{"formula": "InGaZnO₄ with an amorphous structure", "case": "O atom (neighbours Ga at 1.92 Å (which has 5 O), Zn at 1.92 Å (3 O), Zn at 1.97 Å (4 O); 3.32 Å from the defect) at an O vacancy (charge 0; the missing O was bonded to 1 In, 1 Ga and 2 Zn; nearest metals Ga at 1.8 Å, In at 2.3 Å, Zn at 2.5 Å, Zn at 2.5 Å and Zn at 3.2 Å)", "xc": "LAK on r²SCAN geometries", "remark": "such values missed their lab check; a learned potential made the glass", "quadrupole coupling C_Q of ¹⁷O [MHz]": 2.74, "field-gradient asymmetry η": 0.73}